Calculated properties

crystal; symmetry; case; method; volume [Å³/atom]
La3Hg; I4/mmm; -; MACE-MPA-0 (machine-learned potential); 31.3
cubic Rb3Bi; -; under uniaxial strain of -1.6% in the [110] direction; RPBE; 50.8